DFT results

We ran r²SCAN on HSE06 geometries on the zirconium interstitial (Zr_{i}) in c-Si (charge 0, spin 1, about C3v symmetry, nucleus: Si with 4 Si at 2.31 to 2.47 Å and 1 Zr at 2.53 Å, 2.53 Å from the atom with the most spin, mean of 3 alike) (remark: the ground state is unsure; not fully relaxed) and found that its site spin magnetisation (Voronoi-cell integration) is 0.046 electrons. We ran HSE06 on the aluminum-carbon pair (Al_{Si}–C_{i}) in 4H-SiC (4H polytype, charge 0, spin 1/2, on the quasi-cubic site of Si, about Cs symmetry, nucleus: Si with 4 C at 1.80 to 1.86 Å, 1.8 Å from the atom with the most spin, mean of 2 alike) and found that its site spin magnetisation (Voronoi-cell integration) is 0.053 electrons, its s-orbital spin population in the atom's PAW sphere is 0.010 electrons, its p-projected spin magnetization within the atom's PAW sphere is 0.032 electrons and its d-projected spin magnetization within the atom's PAW sphere is 0.005 electrons. When interstitial N in beta-Si3N4 (P63/m) (charge 0, spin 1/2, about Cs symmetry, nucleus: Si with 4 N at 1.70 to 1.71 Å, 2.81 Å from the atom with the most spin) is calculated with r²SCAN on HSE06 geometries, the site spin magnetisation (Voronoi-cell integration) is 0.006 electrons. When the indium-vacancy pair (In_{Hf}–V_{O}) in monoclinic HfO2 (P2_1/c) (charge -2, spin 1/2, on the O site with 3 Hf at a mean 2.08 Å, about C1 symmetry, nucleus: Hf with 7 O at 2.08 to 2.23 Å, 3.33 Å from the atom with the most spin) is calculated with PBEsol on HSE06 geometries, the site spin magnetisation (Voronoi-cell integration) is 0.097 electrons. When C on Si's site next to interstitial Cu in α-quartz SiO2 (P3221) (charge 0, spin 1/2, about C2 symmetry, nucleus: Si with 4 O at 1.58 to 1.63 Å, 3.09 Å from the atom with the most spin, mean of 2 alike) is calculated with DD-PBE0 on HSE06 geometries, the site spin magnetisation (Voronoi-cell integration) is 0.002 electrons.